{"compound": "hexagonal La₂O₃", "system": "Ti-on-La substitution (Ti_La), substitution level 1/18", "method": "GGA-PBEsol", "net magnetic moment of the simulation cell (spin only) [μB]": 0.998, "maximum site-projected spin moment [μB]": 0.505}